1. YIrC (P4₂/mmc, #131): r²SCAN resistivity × MFP, worst axis 28.9 ×10⁻¹⁶ Ω m², spin polarisation of the current -7 %